Computed values

## CdCl2-type cadmium(II) bromide, nanosheet, 3 layers
MS2 results
calculated smallest direct gap: 3.568 eV
observed: bulk CdBr2 (R-3m): band gap 4.5 eV

## Mo3TaS8 in Pmm2, no. 25, neutral S vacancy (V_{S}) (site 1 of 4), 24-atom cell
GFN1-xTB (tight binding) results
remark: doubtful: it relaxed to a cell whose proportions differ from the given one's by over 8%
D(E) averaged from about 0.4 eV below to about 0.4 eV above E_F: 0.374 states/eV per atom

## Ge2Si5C (100) surface in I-4, no. 82, 7.9 Å film
DFT (PBE) results
mean nearest-neighbour (NN) spacing: 2.138 Å
film thickness t from the outermost nuclear positions: 6.481 Å
minimum interatomic distance: 1.932 Å

## Ni4PdCoFe2 in Pmmm, no. 47, neutral Ni vacancy (V_{Ni}) (site 1 of 3), 32-atom cell
DFT (PBEsol) results
mean outward relaxation of the nearest neighbours around the defect: -0.018 Å
largest displacement magnitude among host-lattice atoms: 0.047 Å

## Sn2S3Se in Ima2, no. 46, As on the Se site (As_{Se}), 1 in 4
DFT (PBEsol) results
remark: doubtful
total spin magnetic moment of the cell: 0.332 Bohr magnetons
maximum spin magnetic moment on a single atom: 0.079 Bohr magnetons

## SnHfSi2O8 in I-4m2, no. 119, neutral Si vacancy (V_{Si}) (site 2 of 2), 36-atom cell
DFT (PBE) results
mean outward relaxation of the nearest neighbours around the defect: 0.179 Å
largest displacement magnitude among host-lattice atoms: 0.487 Å

## CdLi2SiGe2 in R3m, no. 160, Pb on the Li site (Pb_{Li}) (site 2 of 2), 1 in 8
TPSS results
remark: doubtful: it includes the strain energy of another functional's geometry
substitution energy: 1.82 eV

## Ge5Si2C (11-20) surface in P3m1, no. 156, 5.6 Å film
DFT-LDA results
vacuum work function: 4.90 eV

## Pt2Si3 in P63/mmc, (0001) surface, 18.2 Å film
DFT-LDA results
D(E) averaged from about 0.2 eV below to about 0.2 eV above E_F: 0.318 states/eV per atom

## GdLaO3 in P3m1, (11-20) surface, 5.7 Å film
DFT (PBEsol) results
mean nearest-neighbour (NN) spacing: 2.202 Å
film thickness t from the outermost nuclear positions: 4.298 Å
minimum interatomic distance: 2.097 Å

## Si4SeS7, nanosheet
DFT (PBEsol) results
remark: doubtful: it includes the strain energy of another functional's geometry
E_form: -0.63 eV/atom

## Si2CGe in P1, no. 1, As on the Ge site (As_{Ge}) (site 3 of 3), 1 in 6
DFT (PBEsol) results
D(E) averaged from about 0.4 eV below to about 0.4 eV above E_F: 0.222 states/eV per atom

## Os2BeSi in Fm-3m, no. 225
revPBE results
D(E) averaged from about 0.2 eV below to about 0.2 eV above E_F: 0.512 states/eV per atom
average v_F: 7.875 10⁵ m/s

## FeOCl in Pmmn, sheet, 1 layer
LDA+U results
remark: doubtful
electron affinity χ: 6.03 eV

## boron subarsenide (B6As) in R-3m, no. 166, (10-11) face, 9.7 Å film
DFT (PBEsol) results
surface energy γ: 2.83 J/m^2

## orthorhombic NiGe in Pnma, (001) surface, 11.5 Å film
DFT (PBEsol) results
mean nearest-neighbour (NN) spacing: 2.330 Å
film thickness t from the outermost nuclear positions: 10.25 Å
minimum interatomic distance: 2.316 Å

## Zn3S2Se (010) surface in Cc, no. 9, 5.7 Å film
DFT-LDA results
calculated smallest direct gap: 2.295 eV

## Ga2In3P2As3 (11-20) surface in R3m, no. 160, 6.3 Å film
DFT (PBE) results
electron affinity χ: 4.51 eV

## β-TaNO (001) surface in P2_1/c, no. 14, 10.1 Å film
SCAN results
electron affinity χ: 5.08 eV

## Li2Al2Se3S in Pm
DFT (PBE) results
bulk modulus: 32 GPa

## rock-salt hafnium mononitride (001) surface, 11.3 Å film
AM05 results
D(E) averaged from about 0.2 eV below to about 0.2 eV above E_F: 0.293 states/eV per atom

## yttrium niobate (YNbO4) in P2_1, no. 4, (100) face, 5.1 Å film
vdW-DF-C09 results
remark: doubtful: it includes the strain energy of another functional's geometry
surface energy γ: 1.32 J/m^2

## Fe2Co4Ni in C2/m
PET-OMat-S (machine-learned potential) results
bulk modulus: 169 GPa

## Ti2ZrO (100) surface in Cmmm, no. 65, 4.7 Å film
PET-OMAD-S (machine-learned potential) results
surface energy γ: 1.67 J/m^2

## InScN2 in R-3m, no. 166
DFT (PBE) results
lattice parameter a: 3.280 Å
unit-cell parameter c: 15.74 Å

## GeSi3O8 in Immm, (001) surface, 9.1 Å film
DFT (PBEsol) results
electron affinity χ: 5.29 eV

## niobium diarsenide (NbAs2) in C2/m, no. 12, (100) face, 16.2 Å film
DFT (PBEsol) results
vacuum work function: 4.69 eV

## Pb2HfZrO6 in P4mm
DFT (PBEsol) results
ΔE_mix vs. P4mm PbHfO3 and P4mm PbZrO3: 0.823 meV/atom

## WMoS3Se in P3m1, Nb substituting for Mo, 1 in 4
DFT-LDA results
remark: doubtful: it includes the strain energy of another functional's geometry
substitution energy: -0.37 eV

## GeSi2N4 in Pm, no. 6, Sb on the Ge site (Sb_{Ge}) (site 2 of 2), 1 in 4
DFT (PBEsol) results
remark: doubtful
lattice parameter a: 7.748 Å
volume change per atom: 3.230 %

## Zn2InAl3O8 in Cm
DFT (r2SCAN) results
calculated maximum gap around the Fermi energy: 2.639 eV
calculated HOMO-LUMO energy gap ΔE_HL: 2.639 eV

## Sn2Cr (0001) surface in P6_422, no. 181, 9.9 Å film
DFT (PBEsol) results
surface energy γ: 0.58 J/m^2